Computed values

[r²SCANh] Cu2CoO4 [P-1]: energy of formation = -0.9 eV/atom
[r²SCAN+U] AgFe3O6 [R3]: energy of formation = -1.2 eV/atom
[r²SCANh] T2-Al2MgC2: energy of formation = -0.2 eV/atom
[r²SCAN+rVV10] KBiPtHfO6 [R3]: energy of formation = -2.0 eV/atom
[r²SCAN+U] TaVO5 [Pnma]: energy of formation = -2.8 eV/atom
[vdW-DF-cx] GaGeBr3 [#161]: energy of formation = -0.5 eV/atom
[r²SCAN+rVV10] mercurous molybdate [#13]: energy of formation = -1.4 eV/atom
[DFT-r2SCAN] EuCaAs [#139]: energy of formation = -1.2 eV/atom
[DFT-r2SCAN] ordered K0.5Na0.5NbO3 [#6]: energy of formation = -2.7 eV/atom
[DFT-r2SCAN] UYSe5 [#105]: energy of formation = -1.4 eV/atom
[DFT-PBE] VTi2Si4Sb2 [#63]: energy of formation = -0.4 eV/atom
[DFT-r2SCAN] Co7Ir [Fm-3m]: energy of formation = 0.0 eV/atom
[DFT-HSE06] cotunnite tantalum oxynitride: energy of formation = -1.8 eV/atom
[DFT-PBE] cesium hexabromopalladate(IV) [#225]: energy of formation = -1.0 eV/atom
[DFT-PBE] BaHF3 [#33]: energy of formation = -3.0 eV/atom
[r²SCAN+U] BaMoO6Se [#156]: energy of formation = -2.0 eV/atom
[r²SCAN+rVV10] YHBr [#166]: energy of formation = -1.5 eV/atom
[r²SCAN+rVV10] aluminum thiophosphate [#23]: energy of formation = -0.7 eV/atom
[r²SCAN+rVV10] Th4BiPbN4 [#164]: energy of formation = -1.6 eV/atom
[r²SCAN+rVV10] CrPSe3 [P21/m]: energy of formation = -0.4 eV/atom
[vdW-DF-cx] SnRhRbBr6 [#146]: energy of formation = -0.9 eV/atom
[DFT-r2SCAN] YPt2Ga3 [Cmmm]: energy of formation = -0.8 eV/atom
[r²SCAN+rVV10] Mn2PN3 [#144]: energy of formation = -0.6 eV/atom
[r²SCAN+U] FeICl [#24]: energy of formation = -0.8 eV/atom